Zr₃O₃N₂ (space group #8)
functional: HSE06
calculated band gap Eg: 3.88 eV

CaPt₅As (space group #123)
functional: r2SCAN
calculated band gap Eg: 0.00 eV

marcasite-type RuN₂
functional: HSE06
calculated band gap Eg: 0.00 eV

zinc-blende GeSi (space group #216)
functional: HSE06
calculated band gap Eg: 1.10 eV
observed: Si0.5Ge0.5 (alloy, amorphous): optical gap 1.45 eV (film, hydrogenated a-Si,Ge:H, about 50 at.% Ge, glow discharge, Tauc plot)

EuThAs₂ (space group #166)
functional: HSE06
calculated band gap Eg: 0.00 eV

Sc₃Pd₂Au₂ (space group #12)
functional: r2SCAN
calculated band gap Eg: 0.00 eV

Cs₄CaMn₃Cl₁₂ (space group #229)
functional: HSE06
calculated band gap Eg: 5.52 eV

Ni₄CuSi (space group #12)
functional: r2SCAN
calculated band gap Eg: 0.00 eV

ZrSnTe4 (space group Cmc21)
functional: HSE06
calculated band gap Eg: 0.62 eV

SrMnCoP₂ (space group #119)
functional: HSE06
calculated band gap Eg: 0.00 eV

Zn2TiO4 (space group Fd-3m)
functional: r2SCAN
calculated band gap Eg: 3.82 eV
observed: optical gap 3.44 eV (cubic inverse spinel, direct Tauc plot, phase assigned within multiphase powder, diffuse reflectance Tauc plot)

RbAlThS₄ (space group #11)
functional: HSE06
calculated band gap Eg: 3.11 eV